Computed values

| crystal | system | theory | remark | binding energy E_b of the nickel 2p3/2 level with respect to the vacuum level of the surface without adsorbates (calibrated to one measured line) [eV] |
|---|---|---|---|---|
| α-cristobalite SiO2(101) with 2.4 OSiMe3 and 2.4 OH per nm² | Ni atom (in C10H10Ni; bonded to 8 C) of reacted NiCp2 (turned into C11H13Ni (with CH3 from the slab, on Si)), coverage 0.61 per nm² | HSE06 ΔSCF on r2SCAN+rVV10 geometries | its lab check passed, but had no case like this; one of several forms of this termination; its calibration, in a metal, may not carry over; other products may be lower; less sure for a transition metal in a compound | 858.96 |